{"formula": "tetragonal Ga₂IrTi₃", "sg": "No. 123", "case": "Ir-193 Mossbauer data", "xc": "r²SCAN", "isomer shift against Ir metal (Ir) [mm/s]": 1.31}
{"formula": "monoclinic RaN", "sg": "No. 12", "xc": "r2SCAN+rVV10", "energy of formation [eV/atom]": -0.49}
{"formula": "SrIr2O6", "sg": "P-31m", "xc": "r2SCAN shifted to the HSE06 gap", "computed onset above band gap [eV]": 0.02, "onset of direct absorption at 10 per μm [eV]": 1.37, "direct absorption at 589 nm [per μm]": 48, "efficiency of an ideal solar cell 0.5 μm thick by direct absorption [%]": 32.8}
{"formula": "Y3ScRh4", "sg": "P4/mmm", "xc": "r²SCAN", "unscreened plasma energy of free electrons [eV]": 4.78, "least unscreened plasma energy over polarisations [eV]": 4.70, "lowest plasmon [eV]": 10.90, "plasmonic quality −ε1/ε2 at 633 nm": 0.49, "sunlight absorbed by an opaque piece [%]": 40, "daylight through a 10 nm film [%]": 45}
{"formula": "monoclinic SnBa₂Rb₄Sb₄", "sg": "No. 9", "xc": "r2SCAN+rVV10", "energy above hull [meV/atom]": 0.0, "cohesive energy [eV/atom]": 2.84, "density [g/cm³]": 4.30, "formation energy with spin-orbit coupling [eV/atom]": -0.801}
{"formula": "Ba3HfIr2O9", "sg": "P63/mmc", "xc": "r²SCAN", "bulk over shear modulus": 2.06, "longitudinal sound speed [km/s]": 5.35, "transverse sound speed [km/s]": 2.91, "mean sound speed [km/s]": 3.24, "Debye temperature [K]": 402, "minimum lattice thermal conductivity [W/(m K)]": 1.1}
{"formula": "tetragonal Al₄AuNi₅", "sg": "No. 123", "xc": "r²SCAN", "elastic constant (C11) [GPa]": 221, "elastic constant (C12) [GPa]": 156, "elastic constant (C13) [GPa]": 161, "elastic constant (C33) [GPa]": 214, "elastic constant (C44) [GPa]": 122, "elastic constant (C66) [GPa]": 118}
{"formula": "tetragonal Sn₂CsBr₅", "sg": "No. 140", "xc": "r2SCAN+rVV10", "mean Bader basin volume (Cs) [Å³]": 36.3, "mean Bader basin volume (Sn) [Å³]": 23.9, "mean Bader basin volume (Br) [Å³]": 37.2}
{"formula": "monoclinic KC₆OF₅·2H₂O", "sg": "No. 15", "xc": "r2SCAN+rVV10", "nearest neighbours (H–O) [Å]": 0.98, "nearest neighbours (C–O) [Å]": 1.31, "nearest neighbours (C–F) [Å]": 1.34, "nearest neighbours (K–O) [Å]": 2.68}
{"formula": "monoclinic AlY₄SeS₂", "sg": "No. 10", "xc": "r²SCAN", "nearest neighbours (Y–S) [Å]": 2.80, "nearest neighbours (Y–Al) [Å]": 2.87, "nearest neighbours (Y–Se) [Å]": 2.91}
{"formula": "hexagonal PtLa₂P₂", "sg": "No. 194", "xc": "r²SCAN", "field gradient Vzz (La) [×10²¹ V/m²]": -2.60, "field gradient's asymmetry (La)": 0.00, "quadrupole coupling size (La) [MHz]": 13.0, "highest NQR line (La) [MHz]": 2.78}
{"formula": "tetragonal Bi₂Pt₇PdSb₂", "sg": "No. 139", "xc": "r²SCAN", "states at the Fermi level [per eV per atom]": 0.59}